Simulation summary

Crystal, Space group, Functional, Magnetization M [Bohr magnetons per atom]
V6FeCo, Pm-3, r²SCAN, 0.00